a-InGaZnO4, H atom (neighbours Ga at 1.57 Å (which has 4 O); nearest O at 2.39 and 2.56 Å) at interstitial H (charge -1; as H on metal; nearest metals Ga at 1.6 Å, In at 2.5 Å, In at 2.8 Å, In at 3.1 Å and Ga at 3.2 Å) by HSE06 on r2SCAN geometries (remark: such values missed their lab check, which had only other elements; a learned potential made the glass; usually not the lowest form at this charge) => ²H quadrupole coupling constant C_Q 0.071 MHz, quadrupolar asymmetry 0.02
amorphous 1:2:1 indium-gallium-zinc oxide, H atom (of a hydroxyl; nearest O at 1.006 and 1.55 Å; its O has Ga at 1.86 Å (which has 5 O), In at 2.14 Å (6 O), In at 2.61 Å (4 O)) at interstitial H (charge -1; as a hydroxyl; nearest metals Ga at 2.3 Å, In at 2.4 Å, Ga at 2.6 Å, Zn at 2.6 Å and In at 2.6 Å) by LAK on r2SCAN geometries (remark: such values missed their lab check, which had only other elements; a learned potential made the glass; metals trap two of the electrons, and in HSE06 such forms are almost never as stable as charge +1; includes a lasting rearrangement of the glass) => ²H quadrupole coupling constant C_Q 0.168 MHz, quadrupolar asymmetry 0.08
amorphous In-Ga-O with In:Ga = 2:1, H atom (neighbours In at 1.88 Å (which has 5 O), In at 1.96 Å (5 O); nearest O at 2.54 and 2.58 Å; H at 2.28 Å) at an O vacancy holding two H (charge 0; as two H on metals; the missing O was bonded to 3 In and 1 Ga; nearest metals Ga at 1.9 Å, In at 2.2 Å, In at 2.3 Å, In at 2.5 Å and In at 3.4 Å) by LAK on r2SCAN geometries (remark: such values missed their lab check, which had only other elements; a learned potential made the glass) => ²H quadrupole coupling constant C_Q 0.044 MHz, quadrupolar asymmetry 0.66
amorphous 4:2:3 indium-gallium-zinc oxide, H atom (of a hydroxyl; nearest O at 1.010 and 1.66 Å; its O has Ga at 1.93 Å (which has 4 O), In at 2.28 Å (6 O)) at interstitial H (charge +1; as a hydroxyl; nearest metals Ga at 2.4 Å, In at 2.7 Å, Ga at 2.8 Å, In at 2.8 Å and In at 2.8 Å) by LAK on r2SCAN geometries (remark: such values missed their lab check, which had only other elements; a learned potential made the glass) => ²H quadrupole coupling constant C_Q 0.168 MHz, quadrupolar asymmetry 0.05
amorphous 2:2:1 indium-gallium-zinc oxide, H atom (of a hydroxyl; nearest O at 0.963 and 2.36 Å; its O has In at 2.14 Å (which has 6 O), In at 2.15 Å (5 O)) at interstitial H (charge -1; as a hydroxyl; nearest metals In at 2.6 Å, In at 2.6 Å, In at 2.8 Å, Zn at 3.1 Å and In at 3.2 Å) by r2SCAN (remark: such values missed their lab check, which had only other elements; a learned potential made the glass; metals trap two of the electrons, and in HSE06 such forms are almost never as stable as charge +1; includes a lasting rearrangement of the glass) => ²H quadrupole coupling constant C_Q 0.310 MHz, quadrupolar asymmetry 0.03
amorphous In-Ga-Zn oxide (In:Ga:Zn = 2:1:2), H atom (neighbours Zn at 1.67 Å (which has 3 O), Zn at 1.71 Å (3 O); nearest O at 2.78 and 2.84 Å) at an O vacancy holding one H (charge +1; as H on metal; the missing O was bonded to 1 In, 1 Ga and 2 Zn; nearest metals Zn at 2.0 Å, Zn at 2.0 Å, Ga at 2.2 Å, In at 2.9 Å and Zn at 3.1 Å) by LAK on r2SCAN geometries (remark: such values missed their lab check, which had only other elements; a learned potential made the glass; includes a lasting rearrangement of the glass; the sign means little, as η is near 1) => ²H quadrupole coupling constant C_Q 0.044 MHz, quadrupolar asymmetry 0.96
amorphous 1:3:2 indium-gallium-zinc oxide, H atom (neighbours Zn at 1.76 Å (which has 3 O), In at 1.83 Å (5 O); nearest O at 2.40 and 2.57 Å) at interstitial H (charge -1; as H on metal; nearest metals Zn at 1.8 Å, In at 1.8 Å, Ga at 2.6 Å, Zn at 2.9 Å and Zn at 3.0 Å) by LAK on r2SCAN geometries (remark: such values missed their lab check, which had only other elements; a learned potential made the glass; usually not the lowest form at this charge) => ²H quadrupole coupling constant C_Q 0.058 MHz, quadrupolar asymmetry 0.20
amorphous 5:1:6 indium-gallium-zinc oxide, H atom (of a hydroxyl; nearest O at 0.975 and 2.18 Å; its O has Zn at 1.99 Å (which has 4 O), In at 2.28 Å (6 O), In at 2.38 Å (4 O)) at interstitial H (charge -1; as a hydroxyl; nearest metals Zn at 2.4 Å, In at 2.6 Å, In at 2.8 Å, In at 2.9 Å and In at 3.1 Å) by LAK on r2SCAN geometries (remark: such values missed their lab check, which had only other elements; a learned potential made the glass; metals trap two of the electrons, and in HSE06 such forms are almost never as stable as charge +1; includes a lasting rearrangement of the glass) => ²H quadrupole coupling constant C_Q 0.270 MHz, quadrupolar asymmetry 0.06